First-principles data

compound & symmetry & system & functional & remark & result \\
\hline
monoclinic Cu2B2SeS3 & C2 & Be dopant on a B site (Be_B), under the most favorable growth conditions for the defect & r²SCAN with HSE06 band edges & - & formation energy with Fermi level in mid gap -0.34 eV \\
NbSiAs & P4/nmm & dilute Co solute & r²SCAN & it replaces Si & heat of solution at saturation 1.62 eV; change of volume -1.6 Å³ per solute atom; solute moment 1.2 μB \\
trigonal Fe2Si & P-3m1 & (10-10) facet, outermost layer FeSi, subsurface 2 Fe & r²SCAN & - & outer atoms move out from slab middle (Fe) 0.11 Å; outer atoms move out from slab middle (Si) 0.07 Å \\
tetragonal CuHg2GaS4 & I-4 & Hg-on-Cu antisite (Hg_Cu) & r²SCAN with HSE06 band edges & - & transition level above valence band (+1/0) 0.97 eV; transition level below conduction band (+1/0) 0.00 eV \\